Zr₂N (P4₂/mnm, #136), constrained to the Ti₂N lattice by SG4 → N(E) within ~0.2 eV of E_F 0.512 states/eV per atom
Li₂KF₃ (Immm, #71), +1.6% biaxial strain parallel to (010), zero out-of-plane strain by DFT (r2SCAN) → energy difference ΔE with respect to the unstrained lattice 2.137 meV/atom, direction-averaged in-plane stress σ_ip (positive for tension) 1.799 GPa
Na2TlBiIBr5 (P1) by DFT (PBEsol) → static dielectric constant 12.1
Fr₂AsCl₅ (I4mm, #107) by DFT (r2SCAN) → volume 36.9 Å3/atom
FePTe (P21/c) by hybrid DFT (HSE06) → calculated electronic band gap 1.89 eV
In₂AlN₃ (Imm2, #44) by DFT (r2SCAN) → calculated minimum direct band gap 0.938 eV
ZnSr₂O₂Br₂ (C2/m, #12) by MACE-MPA-0 (machine-learned potential) → Hill shear modulus 18.24 GPa, isotropic Young's modulus in the Voigt–Reuss–Hill (VRH) scheme 47.77 GPa, Hill-averaged Poisson ratio 0.310, v_L (polycrystal) 3.800 km s⁻¹, transverse acoustic velocity v_T in polycrystalline form 1.995 km s⁻¹, elastic-constant Debye temperature T_D 235.7 K
AlB₂PAs₂ (Imm2, #44), P = 5 GPa by DFT (r2SCAN) → lattice parameter a 3.469 Å, b-axis lattice constant 10.42 Å, c lattice constant 5.036 Å, crystal density 4.185 g/cc, average nearest-neighbour interatomic distance 2.051 Å, shortest P–X distance (X in the first shell) 1.958 Å
BeTe (P4₂/mnm, #136) by G0W0+BSE → power reflection coefficient at 589 nm 22.34 %, refractive index at 589 nm 2.792; vs experimental value: BeTe (F-43m): refractive index 2.65 (at 589 nm)
L12 TiPd3 (Pm-3m) by EAM (force field) → minimum optical phonon frequency ω_min at the Γ point (imaginary modes negative) 121.6 cm⁻¹
MoNbSi₄ (C2/m, #12), P = 6 GPa by hybrid DFT (HSE06) → calculated electronic band gap 0.00 eV
Au₂BeBr₄ (I4̄2m, #121) by SCAN+rVV10 → calculated electronic band gap 1.16 eV
CoAuTe₂ (P6₃/mmc, #194) by DFT (PBEsol) → minimum optical phonon frequency ω_min at the Γ point (imaginary modes negative) 17.25 cm⁻¹
InSrLa₂ (P4/mmm, #123) by DFT (PBEsol) → average electron speed at the Fermi level 1.967 10⁵ m/s, isotropically averaged Drude plasma energy 2.957 eV, ω_p (basal plane) 3.353 eV, bare c-axis plasma frequency ω_p,c 1.937 eV, orientationally averaged ρλ figure of merit 15.04 10⁻¹⁶ Ω m², ρ_0λ within the basal plane 12.20 10⁻¹⁶ Ω m²
Sn4S2Se5Te (P3m1) by DFT (LDA) → volume 24.3 Å3/atom
ordered Sc₀.₅Al₀.₅N (P4/mmm, #123), +2.4% (001) biaxial strain by hybrid DFT (HSE06) → lattice parameter a 3.117 Å, c lattice constant 4.246 Å, crystal density 4.024 g/cc, average nearest-neighbour interatomic distance 2.123 Å, shortest Sc–X distance (X in the first shell) 2.123 Å, longest Sc–neighbour distance in the first coordination sphere 2.204 Å
Tl₃K₂CsI₆ (Cm, #8) by SG4 → volume 44.9 Å3/atom
monoclinic WO₃ (P2₁/c, #14), +2% strain applied along the [010] axis by DFT (PBEsol) (remark: doubtful: the cells may differ in a second way, such as a distortion that only some of them made, so their differences needn't come from the stated change) → calculated minimum direct band gap 1.442 eV; vs experimental value: unstrained WO3 (P21/c): smallest direct gap 3.5 eV (direct optical gap, photoelectrochemical)
BeMgSi₂As₄ (I4̄, #82) by DFT (PBEsol) (remark: doubtful) → static dielectric constant 12.7
TiSrLi₂O₄ (I4̄2m, #121) by DFT (PBEsol) → volume 11.9 Å3/atom
Sc₂MgSe₄ (I4̄2m, #121), constrained to the MgAl₂Se₄ lattice by GAM (remark: without LO-TO splitting) → highest Γ-point phonon frequency 329 cm⁻¹
ordered In₀.₂₅Al₀.₇₅N (Amm2, #38), +1.5% (001) biaxial strain by DFT (PBEsol) → calculated electronic band gap 1.89 eV
KP₃ (I4/mcm, #140), constrained to the RbP₃ lattice by M06-SX → calculated minimum direct band gap 2.154 eV
YCe₃O (Pm3̄m, #221), P = 0.5 GPa by DFT (r2SCAN) → volume 24.0 Å3/atom